HSE06 hybrid DFT run on wurtzite aluminum nitride, complex of an O atom occupying a N lattice site and a Zr atom occupying an Al lattice site, charge +1, spin 1/2, about Cs symmetry, nucleus: N with 4 Al at 1.90 to 2.00 Å and 1 Zr at 2.69 Å, 2.69 Å from the atom with the most spin finished: ¹⁴N A-tensor eigenvalue of smallest magnitude = 1.84 MHz, principal component of A(¹⁴N) with the second-largest magnitude = 1.89 MHz, largest-magnitude principal value of the ¹⁴N hyperfine tensor = 4.54 MHz, core-polarization contribution to the ¹⁴N isotropic hyperfine coupling constant = -0.26 MHz